Al4MgO8Zn in Amm2 by LDA (remark: doubtful: it includes the strain energy of another functional's geometry) → energy of mixing from MgAl2O4 and ZnAl2O4 in the Cmcm structure -0.265 meV/atom